First-principles data

formula; symmetry; system; method; remark; result
(2×1)-O/Mo(110) with 1/2 ML of O at 3-fold sites; -; inhibitor layer of butanethiol (bound by BuSH → C4H9S* + ½ H2), A = 1.82 nm² per cell; RPBE//r2SCAN+rVV10; r2SCAN+rVV10 missed its lab check on layers' densities and losses; saturation coverage, until sites run out or further molecules gain over 1.3 eV less than the first 4.4 molecules per nm²
unsupported 12-cation-layer (001) slab cleaved from ferroelectric o-ZrO₂ (Pca21); -; polar axis [001], no adsorbates, faces labeled by the initial (as-cut) polarization direction; r2SCAN+rVV10; "not checked against measurements; the film left that phase as it relaxed, and what it became depends on the search"; "mean bond length in cation plane 7 from the P+ surface 2.128 Å; mean bond length in cation plane 8 from the P+ surface 2.128 Å; mean bond length in cation plane 9 from the P+ surface 2.128 Å; mean bond length in cation plane 10 from the P+ surface 2.129 Å; mean bond length in cation plane 11 from the P+ surface 2.124 Å; mean bond length in cation plane 12 from the P+ surface 2.082 Å"
hydroxylated m-HfO₂(-111) with terminal and bridging OH coverages of 2.3 and 2.3 nm⁻²; -; "Cl atom (in Cl5Si2; bonded to Si, and to Hf of the surface; one of 2 alike) of reacted Si2Cl6 (split into Cl5Si2 (on Hf and O) and Cl (on Hf)), surface concentration Γ = 0.76 nm⁻²"; PBEsol ΔSCF on r2SCAN+rVV10 geometries; "its lab check passed, but had no case like this; other products may be lower"; Cl 2p3/2 core-electron binding energy (CEBE) from the adsorbate-free substrate's vacuum level on a scale anchored to one measured line 204.80 eV
amorphous HfO2 between W(110) electrodes with 6.2 more O per nm²; -; model's 59 O atoms bonded to three Hf in the amorphous HfO2 in a stack; PBEsol on r2SCAN geometries; "atoms' shifts narrowly missed their lab check; one small model of the interface; the stack has a lower, rebuilt form; the shift's zero is unsure by a few tenths of an eV"; "mean initial-state ΔEB(O 1s) relative to the mean EB at 3–5.5 Å from the metal in amorphous HfO₂ -0.01 eV; minimum initial-state ΔEB(O 1s) relative to the mean EB at 3–5.5 Å from the metal in amorphous HfO₂ -0.45 eV; highest O 1s binding energy shift in the initial-state approximation, relative to the average binding energy in amorphous HfO₂ at 3–5.5 Å from the metal 0.55 eV"
intermediate in the aqueous cleavage of the Sn-O bond of Sn(OH)3-OSn(OH)2CH3 (a cluster model of a tin-oxo resist) by H3PO4; -; "3 further explicit waters, etchant at 1 mol/L, a path on which the metal first binds the new group; at this point: with the bond whole and a new group other than water on the metal"; ωB97M-V/SMD//B3LYP-D4; -; "bond order (Wiberg) of the Sn–O linkage to the departing fragment 0.38; charge of the central Sn in Knizia's intrinsic atomic orbital scheme 1.95 e; net atomic charge of the leaving O from IAO population analysis -0.86 e"
a-InGaZnO₄; -; "O atom (bonded to 2 Ga and 1 Zn; 2.67 Å from the defect) at an O vacancy holding one H (charge -1; as H on metal; the missing O was bonded to 1 Ga and 2 Zn; nearest metals Zn at 1.9 Å, Ga at 2.0 Å, Zn at 2.1 Å, Ga at 2.6 Å and Zn at 2.9 Å)"; LAK on r2SCAN geometries; "such values missed their lab check; a learned potential made the glass; metals trap two of the electrons, and in HSE06 such forms are almost never as stable as charge +1; includes a lasting rearrangement of the glass"; electric quadrupole coupling constant C_Q of the O-17 nucleus 4.08 MHz
bare Cu(111) slab; -; "reaction Ru(tmm)(CO)3 → Ru(tmm)(CO)2* + CO* (Ru(tmm)(CO)3 = tricarbonyl(trimethylenemethane)ruthenium) at a full inhibitor layer of benzenethiol (bound by PhSH → C6H5S* + ½ H2; 5.4 per nm²), surface cell area 1.48 nm², p = 10 Pa"; transition-state theory on rev-vdW-DF2//r2SCAN+rVV10; "not checked against measurements; a surface atom is drawn up, over an unknown barrier; from a constrained structure, not a true saddle; the final products' energy is unknown; with estimated vibrations"; "log10 of the site-normalized net reaction rate in s⁻¹ at 150 °C, with competing channels neglected -31.0; log10 of the site-normalized net reaction rate in s⁻¹ at 250 °C, with competing channels neglected -25.2; log10 of the site-normalized net reaction rate in s⁻¹ at 350 °C, with competing channels neglected -21.2"
perovskite (CaTiO₃)_8 cell with N occupying 1 and F occupying 1 of the O positions; -; lowest-energy config. found, stress = 0, SG P1, pseudocubic a ≤ b ≤ c; r2SCAN+rVV10; not checked against measurements; "cell parameter a 3.798 Å; cell parameter along the b axis 3.808 Å; lattice constant c 3.850 Å; V per formula unit 55.68 Å3; mean metal–anion–metal bridging angle between octahedra 153.8 °; maximum deviation from 90° of the angles between lattice vectors 1.0 °"
the gas-phase reaction Ta(NtBu)(NMe2)3 + HF → Ta(NtBu)F(NMe2)2 + HNMe2; -; -; transition-state theory on PBE0-D3(BJ); "not checked against measurements; the reactants first form a complex; the barrier from the reactants' complex may be much higher"; "log10 of the rate per molecule in s⁻¹ at a co-reactant partial pressure of 100 Pa and 200 °C 6.1; log10 of the rate per molecule in s⁻¹ at a co-reactant partial pressure of 100 Pa and 300 °C 5.5; log10 of the rate per molecule in s⁻¹ at a co-reactant partial pressure of 100 Pa and 400 °C 5.1"
ruthenium; P6₃/mmc; Be on Ru's site at the I1 stacking fault on (0001); r2SCAN; -; "net atomic charge of Be from Bader analysis, site nearest the fault plane 1.36 e; dNN(Be), site closest to fault plane 2.642 Å; net atomic charge of Be from Bader analysis, far from the fault 1.42 e; shortest bond length of Be in the bulk-like region away from the fault 2.616 Å; ΔV_rel at a site remote from the fault plane -2.9 Å3"
amorphous phase of In-Ga-Zn-O with 1:3:6 cation stoichiometry; -; "Zn atom (bonded to 4 O; 3.97 Å from the defect) at an O vacancy holding one H (charge +1; as H on metal; the missing O was bonded to 1 Ga and 3 Zn; nearest metals Ga at 1.7 Å, Zn at 2.1 Å, Zn at 2.4 Å, Zn at 2.8 Å and Zn at 3.3 Å)"; LAK on r2SCAN geometries; "such values missed their lab check; a learned potential made the glass; the sign means little, as η is near 1"; C_Q (e²qQ/h) of ⁶⁷Zn 31.8 MHz
tetragonal MoSi₂(112) slab with Si termination and a CO adsorbate layer; -; in-plane cell area 1.24 nm²; optB88-vdW//rev-vdW-DF2; not checked against measurements; mean energy of adsorption per adsorbed species at 0.8 nm⁻² (more negative = stronger binding, zero = unbound) -0.75 eV